DFT results

crystal  symmetry  method  result
Hf2O  Pnnm, orthorhombic  optB86b-vdW  calculated VBM–CBM gap 0.0 eV
TaNi  P4/nmm  HISS  mean atomic volume 14 Å³/atom